With rev-vdW-DF2, we obtain for the band of the Si-O stretch of O bonded to Hf and Si (mixed with the Hf-O stretch of O bonded to Hf and Si; one mode per cell) at the reacting site before the step O-HfCl3* + H2Se → O-HfCl2(SeH)* + HCl (earlier: HfCl4 binds at O-H and loses Cl as HCl) on (101) surface of α-cristobalite SiO2 with 4.9 Q³ silanols/nm² (1.6 nm² surface cell) (remark: such values missed their lab check in r2SCAN+rVV10) a harmonic vibrational frequency of 997 1/cm.